When a Nb<sub>2</sub>ZrC<sub>2</sub>(100) slab in Immm, orthorhombic (slab thickness = 4.8 Å) is calculated with DFT-r2SCAN, the mean distance to the nearest neighbour is 2.152 Å, the distance between the film's outermost nuclei is 3.170 Å and the shortest distance between two atoms is 2.124 Å.